Calculated properties

PBE run on rhombohedral Hf₄ZrN₅ (R3̄m), -1% (0001) biaxial strain finished: electronic DOS in a window of about ±0.2 eV centered on the Fermi energy = 0.313 states/eV per atom, total energy per atom referenced to zero strain = 3.382 meV per atom, avg. in-plane stress (+ = tension) = -4.737 GPa